Simulation summary

the second intermediate in the aqueous cleavage of the Si-As bond of SiH2(OH)-AsH2 (a cluster model of arsenic-doped silicon) by HF with H3O⁺, 3 further explicit waters, etchant at 1 mol/L, its parts already together, associative path; at this point: adduct by B3LYP-D4/C-PCM -> distance between the central Si and the leaving As 2.437 Å, d(Si–F) of the new bond 1.701 Å, entering group–reaction centre–leaving group bond angle 89 deg
first intermediate in the aqueous cleavage of the Si-As bond of SiH2(OH)-AsH2 (a cluster model of arsenic-doped silicon) by acid hydrolysis with H3O⁺, 3 further explicit waters, etchant at 1 mol/L, associative path; at this point: with the bond whole by B3LYP-D4/C-PCM -> distance between the central Si and the leaving As 2.412 Å